Computed values

[r²SCAN+U] Cs2FeO(PO4) [Ama2]: density = 4.14 g/cm³, energy above competing phases = 52 meV/atom
[r²SCAN+rVV10] trigonal BaRu2O6 [P-31m]: density = 5.45 g/cm³, energy above competing phases = -17 meV/atom, cohesive energy = 5.33 eV/atom
[DFT-r2SCAN] B1 cesium fluoride: density = 4.64 g/cm³, cohesive energy = 3.64 eV/atom [lab value: density 4.64 g/cm³ (single crystal), cohesive energy 169 kcal/mol (six-coordinate structure)]
[DFT-r2SCAN] BaNiCuP4 [I-4m2]: density = 5.02 g/cm³, energy above competing phases = 8 meV/atom, cohesive energy = 4.11 eV/atom, states at Fermi level = 0.19 per eV per atom
[DFT-r2SCAN] triclinic K2Si3S7 [P1]: density = 2.05 g/cm³, cohesive energy = 4.05 eV/atom
[r²SCAN+rVV10] KMg4BiAs2 [R-3m]: density = 3.80 g/cm³, energy above competing phases = 66 meV/atom, cohesive energy = 2.76 eV/atom
[DFT-r2SCAN] trigonal LiMn2SnS6 [P-31m]: density = 3.58 g/cm³, cohesive energy = 3.69 eV/atom, states at Fermi level = 0.388 per eV per atom
[DFT-r2SCAN] tetragonal CaHg2Zn2 [I4/mmm]: density = 8.72 g/cm³, energy above competing phases = 89 meV/atom, cohesive energy = 1.46 eV/atom, states at Fermi level = 0.41 per eV per atom
[PBE0] trigonal Ca6Zr5TiF36 [P-3m1]: density = 2.58 g/cm³, energy above competing phases = 1 meV/atom
[DFT-PBE] orthorhombic Ca2BiVO6 [Cmc21]: density = 4.75 g/cm³, energy above competing phases = -40 meV/atom, cohesive energy = 5.55 eV/atom
[DFT-r2SCAN] Ca2PF [Pnma]: density = 2.32 g/cm³, energy above competing phases = 37 meV/atom, cohesive energy = 4.50 eV/atom
[vdW-DF-cx] CaI2 [P-3m1]: density = 4.10 g/cm³, energy above competing phases = -637 meV/atom [lab value: density 3.96 g/cm³ (288 to 298 K)]